Compound & Space group & System & Theory & Remark & Result \\
\hline
diiron boride & I4/mcm & spins ferromagnetic & LDA & doubtful & DOS within ~0.4 eV of E_F 1.087 states/eV per atom \\
lutetium sesquicarbide & I-43d & on the lattice of La2C3 & PBE & - & DOS within ~0.4 eV of E_F 0.362 states/eV per atom \\
Al1 Bi1 Ga1 In1 Sb4 & Aem2 & - & r2SCAN+rVV10 & - & DOS within ~0.4 eV of E_F 0.203 states/eV per atom \\
Ba2 O6 Sb1 V1 & P4/mmm & no spin & LDA+U & doubtful: the average over energy may be far from the value at the Fermi level itself, and can even change the other way & DOS within ~0.4 eV of E_F 0.234 states/eV per atom \\
I1 P1 Ta1 & P-6m2 & +4.5% shear strain between [11-20] and [1-100] & r2SCAN+D3(BJ) & - & DOS within ~0.4 eV of E_F 0.538 states/eV per atom; ΔE vs. the undeformed cell 6.863 meV per atom; stress in shear 2.042 GPa \\
C1 Pb1 Sn1 V1 & P3m1 & - & PBE & - & DOS within ~0.4 eV of E_F 0.632 states/eV per atom \\
Co3 Ni2 Si10 & C2/m & -1% uniaxial strain along [001] & LDA & - & DOS within ~0.4 eV of E_F 0.212 states/eV per atom \\
Al9 Nb1 Ta2 & C2/m & - & r2SCAN & - & DOS within ~0.4 eV of E_F 0.138 states/eV per atom \\
Ge7 Mo4 Si1 & Pm & +0.5% biaxial strain in the (001) plane & r2SCAN & - & DOS within ~0.4 eV of E_F 0.119 states/eV per atom; ΔE vs. the undeformed cell 0.866 meV per atom; average of the two in-plane principal stresses (tension taken as positive) 1.788 GPa \\
NaCl-type mercury telluride & - & - & WC & - & DOS within ~0.4 eV of E_F 0.498 states/eV per atom \\
B2 Ga1 P1 Sb2 & Amm2 & - & LDA & - & DOS within ~0.4 eV of E_F 0.292 states/eV per atom \\
Mo2 Re1 S8 W1 & P-6m2 & - & PBE+D3(BJ) & - & DOS within ~0.4 eV of E_F 0.253 states/eV per atom \\
TiMoSi4 & P2/c & - & PBE & - & DOS within ~0.4 eV of E_F 0.393 states/eV per atom \\
Ge5 Si2 Sn5 & Cm & +5.4% shear strain between [100] and [010] & PBE+D3(BJ) & - & DOS within ~0.4 eV of E_F 0.113 states/eV per atom \\
VO2(B) & C2/m & -1% uniaxial strain along [100] & PBEsol & - & DOS within ~0.4 eV of E_F 0.429 states/eV per atom; spin polarization near the Fermi level 83.99 %; highest spin magnetic moment among all atomic sites 1.117 μB; ΔE vs. the undeformed cell 0.784 meV per atom; uniaxial stress (+ tensile, − compressive) -2.056 GPa \\
orthorhombic dimolybdenum carbide & - & - & r2SCAN & - & DOS within ~0.4 eV of E_F 0.547 states/eV per atom \\
S5 Sn2 Te3 W2 & P3m1 & +1% biaxial strain in the (0001) plane & LAK & - & DOS within ~0.4 eV of E_F 0.219 states/eV per atom \\
Co1 Mn1 Pt2 & Pmmm & - & LDA & - & DOS within ~0.4 eV of E_F 1.121 states/eV per atom; highest spin magnetic moment among all atomic sites 3.236 μB \\
Co1 Mn1 Pt6 & P4mm & +1% uniaxial strain along [100] & PBEsol & - & DOS within ~0.4 eV of E_F 1.123 states/eV per atom; highest spin magnetic moment among all atomic sites 3.650 μB; ΔE vs. the undeformed cell 1.029 meV per atom; uniaxial stress (+ tensile, − compressive) 2.232 GPa \\
Nb3 O8 Zr1 & I-42m & +1.5% biaxial strain in the (110) plane, other dimensions held & PBEsol & doubtful & DOS within ~0.4 eV of E_F 0.729 states/eV per atom \\
CuSn7O8 & I4mm & - & LDA & - & DOS within ~0.4 eV of E_F 0.143 states/eV per atom \\
Co1 Cu1 S2 & P-6m2 & - & LDA & - & DOS within ~0.4 eV of E_F 0.809 states/eV per atom; spin polarization near the Fermi level -35.73 %; highest spin magnetic moment among all atomic sites 1.319 μB \\
Re4 S5 Se3 & Pm & -3% biaxial strain in the (001) plane & PBE+D3(BJ) & - & DOS within ~0.4 eV of E_F 0.274 states/eV per atom; ΔE vs. the undeformed cell 25.73 meV per atom; average of the two in-plane principal stresses (tension taken as positive) -7.770 GPa \\
As1 Nb3 P2 & Cm & Cm order with 42% unlike pairs & r2SCAN & - & DOS within ~0.4 eV of E_F 0.241 states/eV per atom \\